When intermetallic MgNi2Al [P4/mmm] is calculated with PBEsol, the lowest optical phonon at the zone centre (negative if imaginary) is 172.2 cm⁻¹.
We ran PBEsol on intermetallic Ag2AlIn [R3m] and found that its lowest optical phonon at the zone centre (negative if imaginary) is 82.07 cm⁻¹, its resistivity from phonons at 300 K (in the basal plane) is 6.965 μΩ cm, its resistivity from phonons at 300 K (along c) is 9.562 μΩ cm, its electron-phonon coupling constant λ is 0.421 and its electrons' mean free path at 300 K is 13.41 nm.